[PET-MAD-S 1.6 (machine-learned potential)] ordered In0.5Al0.5P0.5As0.5 [#160], -1% equibiaxial strain in (10-10): volume = 24.0 Å³/atom
[HSE06@PBE] BiCl3, sheet, -1.2% biaxial strain in its plane: calculated smallest direct gap = 4.416 eV
[r²SCAN] ordered Ga0.4Al0.6Sb0.8As0.2 [#44]: volume = 27.9 Å³/atom
[rev-vdW-DF2] CdGeS2 [#140]: density of states at the Fermi level = 0.364 states/eV per atom
[GGA-PBE] SnGeSi4 [#44]: calculated smallest direct gap = 0.302 eV
[r²SCAN] Ga8Ca3 [#71], +1% equibiaxial strain in (001): volume = 21.6 Å³/atom
[MACE-MPA-0 (machine-learned potential)] In3AsSb2 [#44], +0.75% strain applied along the [100] axis: energy relative to the unstrained cell = 0.300 meV/atom, uniaxial stress, positive in tension = 0.373 GPa
[HSE03] rhombohedral barium titanate [#160]: calculated smallest direct gap = 3.810 eV; vs measured: BaTiO3 (P4mm): smallest direct gap 3.05 eV (298 K, optical absorption)
[GGA-PBE] Zn4CdMgO6 [#156], +1.5% strain applied along the [1-100] axis: calculated band gap = 0.37 eV
[PET-OMat-S (machine-learned potential)] Sr2CuO3 (distrontium cuprate) [#71], +0.5% equibiaxial strain in (001): energy relative to the unstrained cell = 0.378 meV/atom, mean in-plane stress, positive in tension = 0.801 GPa
[r²SCAN] V3CaRbO9 [#188]: net magnetic moment = 0.00 μB/atom
[GGA-PBEsol] Zn4PbSe5 [#160]: hole mass (harmonic mean over directions) = 0.421 m_e
[LDA] Pb2CGe [#115] (remark: without LO-TO splitting): highest zone-center phonon frequency = 450 cm-1
[r²SCAN] AlAuCu2 [#225], pressure: 5 GPa: lowest optical phonon at the zone centre (negative if imaginary) = 165.8 cm⁻¹
[PBE+D3(BJ)] Sn4S3Se5 [Cm]: volume = 24.5 Å³/atom
[PET-MAD-S 1.6+D3(BJ) (machine-learned potential)] ordered In0.5Ga0.5S0.75Se0.25 [#156]: lowest optical phonon at the zone centre (negative if imaginary) = 21.80 cm⁻¹
[PBE+D3(BJ)] NiPtTe2 [#160], +1.5% equibiaxial strain in (0001): strain normal to the (0001) plane = -1.763 %
[r²SCAN] WNbZr2C4 [#12], -2.4% strain applied along the [100] axis: volume = 11.6 Å³/atom
[PBE0@PBE] MgCd2ZnTe4 [Pm]: calculated smallest direct gap = 2.461 eV
[PBE+D3(BJ)] BiSbSe2Te [R3m]: elastic constant C44 = 31.75 GPa
[PBE+D3] anti-K2NiF4-type Sr4P2O, +1.5% equibiaxial strain in (001): mean electron effective mass = 0.26 m_e
[PBE+D3(BJ)] 3R-WS2 [R3m], +0.8% uniaxial strain along [11-20]: energy relative to the unstrained cell = 0.768 meV/atom, uniaxial stress, positive in tension = 1.846 GPa
[rSCAN] Mn [Fm-3m], at 6 GPa (remark: doubtful): density of states within about 0.2 eV of the Fermi level = 1.356 states/eV per atom, mean Fermi velocity = 4.213 10⁵ m/s
[GGA-PBE] NiAs-type CrTe [P63/mmc], no spin: calculated band gap = 0.00 eV; vs measured: CrTe (B8_1 (NiAs type), P63/mmc): band gap 0 eV (metallic, no gap)